Calculated properties

4H-SiC, Si-site vanadium complexed with a C-on-Si antisite, 4H polytype, charge +1, Cs symmetry, local vibrational mode: the highest of 6 found about its light atoms, mostly of atoms other than the defect's C, in a phonon gap | DFT-r2SCAN (remark: the defect has a further local mode, which wasn't calculated) | share of the mode's kinetic energy (on a C 1.68 Å from the defect's C): 0.14 | share of the mode's kinetic energy (on a C 1.67 Å from the defect's C): 0.12 | share of the mode's kinetic energy (on a C 1.66 Å from the defect's C): 0.10 | share of the mode's kinetic energy (on a nearby C): 0.07
α-GaN, Mn–B complex (MnGa–BGa), charge 0, C1 symmetry, local vibrational mode: the 9th highest of 9, in a phonon gap | DFT-r2SCAN | share of the mode's kinetic energy (on an N 1.62 Å from the defect's B): 0.30 | share of the mode's kinetic energy (on a nearby N, the higher in share of 2 such): 0.16 | share of the mode's kinetic energy (on the defect's B): 0.12 | share of the mode's kinetic energy (on a nearby N, the lower in share of 2 such): 0.07 | share of the mode's kinetic energy (on an N 1.67 Å from the defect's B): 0.06 | share of the mode's kinetic energy (on an N 1.66 Å from the defect's B): 0.03
rock-salt MgO, Mg-site B (BMg), charge +1, C3v symmetry, local vibrational mode: the 2nd highest of 3, mostly of atoms other than the defect's B | DFT-r2SCAN | share of the mode's kinetic energy (on an O 1.41 Å from the defect's B, the highest in share of 3 such): 0.31 | share of the mode's kinetic energy (on an O 1.41 Å from the defect's B, the 2nd highest in share of 3 such): 0.31 | share of the mode's kinetic energy (on an O 1.41 Å from the defect's B, the 3rd highest in share of 3 such): 0.31 | share of the mode's kinetic energy (on the defect's B): 0.04
zinc-blende GaP [F-43m], Zn–N complex (ZnGa–NP), charge -1, C3v symmetry, local vibrational mode: the 2nd highest of 2 | DFT-r2SCAN | share of the mode's kinetic energy (on the defect's N): 0.84 | angle of the motion from a ⟨111⟩ direction (for the defect's N): 0 degrees
2H-WSe2 [P63/mmc], O on Se's site next to a vacancy of W, 2H polytype, at the measured lattice, charge -2, C1 but nearly Cs symmetry, local vibrational mode: the highest of 3 | DFT-r2SCAN (remark: the ground state's spin is unsure) | share of the mode's kinetic energy (on the defect's O): 0.93 | share of the mode's kinetic energy (on a W 1.94 Å from the defect's O): 0.04 | share of the mode's kinetic energy (on a W 1.96 Å from the defect's O): 0.03 | angle of the motion from the c axis (for the defect's O): 35 degrees
alpha-Al<sub>2</sub>O<sub>3</sub> [R-3c], vacancy–C complex (VO–CO), charge -1, C1 symmetry, local vibrational mode: the 2nd highest of 2 | DFT-r2SCAN (remark: may lie within the host's longitudinal optical band) | share of the mode's kinetic energy (on the defect's C): 0.68 | share of the mode's kinetic energy (on an Al 1.88 Å from the defect's C): 0.10 | share of the mode's kinetic energy (on an Al 1.91 Å from the defect's C): 0.03 | angle of the motion from the c axis (for the defect's C): 61 degrees
2H-MoS<sub>2</sub>, O–F complex (OS–FS), 2H polytype, at the measured lattice, charge +1, C3v symmetry, local vibrational mode: the 3rd highest of 3, mostly of atoms other than the defect's O and F, in a phonon gap | DFT-r2SCAN | share of the mode's kinetic energy (on a Mo 2.04 Å from the defect's O, the highest in share of 3 such): 0.21 | share of the mode's kinetic energy (on a Mo 2.04 Å from the defect's O, the 2nd highest in share of 3 such): 0.20 | share of the mode's kinetic energy (on a Mo 2.04 Å from the defect's O, the 3rd highest in share of 3 such): 0.17 | share of the mode's kinetic energy (on the defect's O): 0.02
hexagonal La<sub>2</sub>O<sub>3</sub>, vacancy–Si complex (VLa–SiLa), charge -2, C1 but nearly Cs symmetry, local vibrational mode: the 4th highest of 5 | DFT-r2SCAN | share of the mode's kinetic energy (on an O 1.67 Å from the defect's Si, the higher in share of 2 such): 0.42 | share of the mode's kinetic energy (on an O 1.67 Å from the defect's Si, the lower in share of 2 such): 0.30 | share of the mode's kinetic energy (on the defect's Si): 0.17 | share of the mode's kinetic energy (on an O 1.64 Å from the defect's Si): 0.09
monoclinic HfO2 [P21/c], Al on Hf's site next to S on O's site, charge +3, at a 3-fold site of O, C1 symmetry, local vibrational mode: the highest of 2, mainly a stretch of O-S | DFT-r2SCAN | share of the mode's kinetic energy (on an O 1.56 Å from the defect's S): 0.67 | share of the mode's kinetic energy (on the defect's S): 0.27
diamond-cubic Ge [Fd-3m], C–Bi complex (CGe–BiGe), at the measured lattice, charge 0, C3v symmetry, local vibrational mode: the highest of 2, 2-fold degenerate | DFT-r2SCAN (remark: the cell may be too small) | share of the mode's kinetic energy (on the defect's C): 0.93 | share of the mode's kinetic energy (on a Ge 2.05 Å from the defect's C, the highest in share of 3 such): 0.02 | share of the mode's kinetic energy (on a Ge 2.05 Å from the defect's C, the 2nd highest in share of 3 such): 0.02 | share of the mode's kinetic energy (on a Ge 2.05 Å from the defect's C, the 3rd highest in share of 3 such): 0.02
zinc-blende GaAs, vacancy–Si complex (VAs–SiGa), charge 0, Cs symmetry, local vibrational mode: the 2nd highest of 3 | DFT-r2SCAN | share of the mode's kinetic energy (on the defect's Si): 0.68 | share of the mode's kinetic energy (on an As 2.47 Å from the defect's Si): 0.10 | share of the mode's kinetic energy (on an As 2.44 Å from the defect's Si, the higher in share of 2 such): 0.09 | share of the mode's kinetic energy (on an As 2.44 Å from the defect's Si, the lower in share of 2 such): 0.09 | angle of the motion from a ⟨100⟩ direction (for the defect's Si): 18 degrees
β-Si<sub>3</sub>N<sub>4</sub>, Si–Mg complex (SiN–MgSi), charge -1, C1 symmetry, local vibrational mode: the 6th highest of 6, mostly of atoms other than the defect's Mg, in a phonon gap | DFT-r2SCAN (remark: the structure may be metastable in r2SCAN) | share of the mode's kinetic energy (on an N 2.50 Å from the defect's Mg): 0.36 | share of the mode's kinetic energy (on a nearby N): 0.17 | share of the mode's kinetic energy (on a nearby Si, the highest in share of 3 such): 0.08 | share of the mode's kinetic energy (on an N 1.94 Å from the defect's Mg): 0.07 | share of the mode's kinetic energy (on a nearby Si, the 2nd highest in share of 3 such): 0.06 | share of the mode's kinetic energy (on a nearby Si, the 3rd highest in share of 3 such): 0.05
bixbyite In<sub>2</sub>O<sub>3</sub>, Si–Mg complex (SiIn–MgIn), charge 0, C1 symmetry, local vibrational mode: the 5th highest of 6 found about its light atoms, mostly of atoms other than the defect's Si and Mg, in a phonon gap | DFT-r2SCAN (remark: the structure may be metastable in r2SCAN; further local modes may be missing; may lie within the host's longitudinal optical band) | share of the mode's kinetic energy (on an O 1.69 Å from the defect's Si, the higher in share of 2 such): 0.04 | share of the mode's kinetic energy (on an O 1.69 Å from the defect's Si, the lower in share of 2 such): 0.03 | share of the mode's kinetic energy (on an O 2.15 Å from the defect's Mg): 0.03
HfZrO4 [Pc], Ti on Hf's site next to interstitial H, polar orthorhombic phase, Hf and Zr in alternate (001) planes, charge 0, C1 symmetry, local vibrational mode: the 3rd highest of 3, a bend or wag of H across its bond to O | DFT-r2SCAN (remark: may lie within the host's longitudinal optical band) | share of the mode's kinetic energy (on the defect's H): 0.72 | share of the mode's kinetic energy (on an O 0.97 Å from the defect's H): 0.08
cubic Sc2O3 [Ia-3], Al on Sc's site next to N on O's site, charge +4, C1 symmetry, local vibrational mode: the 4th highest of 6 found about its light atoms, mainly a stretch of O-Al | DFT-r2SCAN | share of the mode's kinetic energy (on an O 1.74 Å from the defect's Al): 0.63 | share of the mode's kinetic energy (on the defect's Al): 0.26 | angle of the motion from a ⟨110⟩ direction (for the defect's Al): 8 degrees
monoclinic ZrO<sub>2</sub> [P2<sub>1</sub>/c], N–C complex (NO–CO), charge +1, at a 3-fold site of O, C1 symmetry, local vibrational mode: the only one, mainly a stretch of N-C | DFT-r2SCAN | share of the mode's kinetic energy (on the defect's C): 0.56 | share of the mode's kinetic energy (on the defect's N): 0.43
zinc-blende InP [F-43m], Be on In's site next to Sn on In's site, charge 0, Cs symmetry, local vibrational mode: the 3rd highest of 6 | DFT-r2SCAN | share of the mode's kinetic energy (on the defect's Be): 0.78 | share of the mode's kinetic energy (on a P 2.28 Å from the defect's Be): 0.07 | share of the mode's kinetic energy (on a P 2.32 Å from the defect's Be): 0.06 | share of the mode's kinetic energy (on a P 2.26 Å from the defect's Be, the higher in share of 2 such): 0.03 | share of the mode's kinetic energy (on a P 2.26 Å from the defect's Be, the lower in share of 2 such): 0.03 | angle of the motion from a ⟨111⟩ direction (for the defect's Be): 14 degrees
wurtzite ZnO [P6<sub>3</sub>mc], Si–Cu complex (SiZn–CuZn), charge +2, C1 symmetry, local vibrational mode: the 3rd highest of 4, mainly a stretch of O-Si | DFT-r2SCAN | share of the mode's kinetic energy (on the defect's Si): 0.44 | share of the mode's kinetic energy (on an O 1.67 Å from the defect's Si, the highest in share of 3 such): 0.34 | share of the mode's kinetic energy (on an O 1.67 Å from the defect's Si, the 2nd highest in share of 3 such): 0.11 | share of the mode's kinetic energy (on an O 1.67 Å from the defect's Si, the 3rd highest in share of 3 such): 0.08 | angle of the motion from the c axis (for the defect's Si): 20 degrees
zircon (ZrSiO<sub>4</sub>), H–vacancy complex (H<sub>i</sub>–v<sub>O</sub>), charge +1, Cs symmetry, local vibrational mode: the highest of 2, mainly a stretch of Si-H | DFT-r2SCAN (remark: the H fills the vacancy) | share of the mode's kinetic energy (on the defect's H): 0.98 | angle of the motion from the c axis (for the defect's H): 59 degrees
tetragonal rutile SnO<sub>2</sub>, H–Ga complex (H<sub>i</sub>–Ga<sub>Sn</sub>), charge 0, Cs symmetry, local vibrational mode: the 3rd highest of 4, a bend or wag of H across its bond to O | DFT-r2SCAN | share of the mode's kinetic energy (on the defect's H): 0.87 | share of the mode's kinetic energy (on an O 0.98 Å from the defect's H): 0.10 | angle of the motion from the c axis (for the defect's H): 0 degrees
Si2N2O [Cmc21], Al on Si's site next to a vacancy of O, charge -1, C1 symmetry, local vibrational mode: the 2nd highest of 2, mostly of atoms other than the defect's Al, in a phonon gap | DFT-r2SCAN | share of the mode's kinetic energy (on an N 1.85 Å from the defect's Al): 0.34 | share of the mode's kinetic energy (on an N 1.87 Å from the defect's Al): 0.24 | share of the mode's kinetic energy (on a nearby Si, the higher in share of 2 such): 0.07 | share of the mode's kinetic energy (on a nearby Si, the lower in share of 2 such): 0.06 | share of the mode's kinetic energy (on the defect's Al): 0.04
hexagonal GeO<sub>2</sub>, H–vacancy complex (H<sub>i</sub>–v<sub>O</sub>), charge -1, C2 symmetry, local vibrational mode: the 3rd highest of 4, mostly of atoms other than the defect's H, in a phonon gap | DFT-r2SCAN (remark: the structure may be metastable in r2SCAN) | share of the mode's kinetic energy (on an O 0.97 Å from the defect's H): 0.31 | share of the mode's kinetic energy (on a nearby O, the higher in share of 2 such): 0.18 | share of the mode's kinetic energy (on a nearby O, the lower in share of 2 such): 0.13 | share of the mode's kinetic energy (on a nearby Ge): 0.06